Simulation summary

According to LAK on r2SCAN geometries, an O atom (bonded to 4 In at 2.07 to 2.30 Å) (the higher in coupling of 2 such) in am-In2O3 (sample 5, generated by quenching, no defect introduced) (remark: such values missed their lab check; a learned potential made the glass) has a ¹⁷O quadrupolar coupling constant C_Q of 2.33 MHz.